Computed values

At the PBEsol level, B migration by the interstitial mechanism in diamond cubic Si in Fd-3m (path: the lowest for long-range travel, charge -1) (remark: the same calculation in r2SCAN missed its lab check) shows a lowest principal value of the elastic dipole difference, saddle point minus orientation-averaged ground state (positive = expansive) of -5.6 eV, a ΔP2 (ΔP1 ≤ ΔP2 ≤ ΔP3), principal values of the saddle-point elastic dipole minus the orientation-averaged ground-state dipole, positive = expansive of 6.8 eV and a largest principal value of the saddle-point elastic dipole tensor relative to the orientationally averaged ground-state dipole tensor (positive for lattice expansion) of 11.5 eV.

According to r2SCAN, a freestanding NW (wire axis ∥ [100], D = 0.87 nm) of gold in Fm-3m, cubic (14 atoms/cell) (remark: not checked against measurements; partly reconstructed from the ideal cut) has an energy ΔE above the bulk crystalline phase (T = 0 K) of 0.592 eV atom⁻¹ and an excess energy normalized by the nominal surface area at 0 K of 1.18 J m-2.

According to scalar-relativistic LDA, the isolated neutral Ti–La diatomic system (zero of energy at infinitely separated atoms, lowest electronic state obtained) (remark: not checked against measurements) has an interaction energy at a separation of 0.3 Å of 7808.1 eV, an interaction energy at a separation of 0.35 Å of 5267.9 eV, an interaction energy at a separation of 0.4 Å of 3712.9 eV, an interaction energy at a separation of 0.45 Å of 2688.6 eV, an interaction energy at a separation of 0.5 Å of 1946.8 eV and an interaction energy at a separation of 0.6 Å of 1050.6 eV.

According to HSE06, Co on In's site in ZnInGaO4 in R3m (ordered model, neutral) (remark: its small supercell probably lowers the symmetry) has a nearest-neighbor Co–O distance (5 O atoms) of 1.99 angstrom, a stretching force constant between cobalt and each of its 5 nearest oxygen atoms of 2.6 eV/Å², a Co–O distance (6th nearest O atom) of 2.00 angstrom and a bond-stretching force constant k between Co and its 6th closest O atom of 2.4 eV/Å².